Task: estimate the PBEsol ΔSCF on r2SCAN+rVV10 geometries result for a Si atom (in C5H16NSi2; bonded to N and 3 C) of reacted SiMe3(NHSiMe3) (split into C5H16NSi2 (on Al and N) and CH3 (on Al)) on bare AlN(10-10) (coverage 0.59 per nm²) (remark: not checked against measurements; other products may be lower).
Answer: core-level Si 2p3/2 binding-energy shift (relative to Si bonded to N and 3 C in gaseous SiMe3(NHSiMe3)) 0.23 eV

Q: What does r2SCAN ΔSCF on r2SCAN+rVV10 geometries give for a Si atom (in Cl3Si; bonded to 3 Cl, and to O of the surface) of reacted SiHCl3 (split into Cl3HOSi (with OH from the slab, with no bond to the surface) and H (on Ge)) on Ge(100)-(2×1), with one OH and one H on each dimer, and every OH on the same side of the row (coverage 0.78 per nm²) (remark: not checked against measurements; other products may be lower)?
A: The core-level Si 2p3/2 binding-energy shift (relative to Si bonded to H and 3 Cl in gaseous SiHCl3) is -1.24 eV, the initial-state part of the Si 2p3/2 shift (relative to Si bonded to H and 3 Cl in gaseous SiHCl3) is -0.06 eV and the final-state (screening) part of the Si 2p3/2 shift (relative to Si bonded to H and 3 Cl in gaseous SiHCl3) is -1.18 eV.

Q: What does RPBE ΔSCF on r2SCAN+rVV10 geometries give for a Si atom (in C4H12N2Si; bonded to 2 N, and to 2 Ir of the surface) of reacted SiH2(NMe2)2 (split into C4H12N2Si (on Ir) and 2 × H (on Ir)) on clean Ir(111) (surface coverage 0.98 nm⁻²) (remark: not checked against measurements; other products may be lower)?
A: The core-level Si 2p3/2 binding-energy shift (relative to Si bonded to 2 H and 2 N in gaseous SiH2(NMe2)2, after adding the adsorbate-free surface's work function) is -0.93 eV.

Task: estimate the r2SCAN ΔSCF on r2SCAN+rVV10 geometries result for a Si atom (in C3H9Si; bonded to 3 C, and to O of the surface) of reacted SiHMe3 (split into C3H9Si (on O) and OH (with O from the slab, with no bond to the surface)) on bare (111) face of Cu2O (surface coverage 0.81 nm⁻²) (remark: not checked against measurements; another termination may be more stable; the surface is metastable, as it has a lower form; includes a rearrangement of the slab; other products may be lower).
Answer: core-level Si 2p3/2 binding-energy shift (relative to Si bonded to H and 3 C in gaseous SiHMe3) 0.53 eV, initial-state part of the Si 2p3/2 shift (relative to Si bonded to H and 3 C in gaseous SiHMe3) 1.75 eV and final-state (screening) part of the Si 2p3/2 shift (relative to Si bonded to H and 3 C in gaseous SiHMe3) -1.22 eV